vdW-DF3-opt2 predicts that ZrPtSe3Te (No. 156) has a calculated bandgap of 0.0 eV.
PBEsol gives BeMg2Se3 (No. 9) a bulk modulus B0 of 56 GPa.
PET-MAD-S 1.6 (machine-learned potential) gives SnCdCu2SeSTe2 (No. 8) a frequency of the lowest Γ-point optical mode (negative values denote imaginary frequencies) of 45.87 cm^-1.
QSGW predicts that AlSiP (No. 156) has a calculated Eg^dir of 2.955 eV.